At the r2SCAN on HSE06 geometries level, Hg replacing Al in α-aluminium oxide (charge +2, spin 1/2, about C1 symmetry, nucleus: O with 3 Al at 1.89 to 2.02 Å and 1 Hg at 2.00 Å, 2.82 Å from the atom with the most spin) shows an electric quadrupole interaction constant eQV_zz/h of O-17 of -9.66 MHz and a net spin within the atom's Voronoi cell of 0.038 electrons.
According to r2SCAN on HSE06 geometries, Nb on Hf's site next to interstitial F in monoclinic HfO2 (P21/c) (charge -2, spin 1, about C1 symmetry, nucleus: O with 3 Hf at 2.14 to 2.25 Å and 1 Nb at 2.19 Å, 2.19 Å from the atom with the most spin) has an electric quadrupole interaction constant eQV_zz/h of O-17 of 1.04 MHz and a net spin within the atom's Voronoi cell of 0.065 electrons.
According to r2SCAN on HSE06 geometries, Sr replacing Ga in beta-gallia (charge +2, spin 3/2, on the Ga site with 6 O at a mean 2.00 Å, about Cs symmetry, nucleus: O with 2 Ga at 1.88 to 2.04 Å and 1 Sr at 2.39 Å, with the most spin, mean of 2 alike) (remark: a lower, rearranged state exists; a state with opposed spins is lower; the ground state is unsure) has an electric quadrupole interaction constant eQV_zz/h of O-17 of -7.93 MHz and a net spin within the atom's Voronoi cell of 0.538 electrons.
At the r2SCAN on HSE06 geometries level, Y replacing Ti in anatase (titanium(IV) oxide) (charge 0, spin 1/2, about C2v symmetry, nucleus: O with 2 Ti at 2.14 Å and 1 Y at 2.33 Å, with the most spin) (remark: a lower, rearranged state exists) shows an electric quadrupole interaction constant eQV_zz/h of O-17 of -13.7 MHz and a net spin within the atom's Voronoi cell of 0.844 electrons.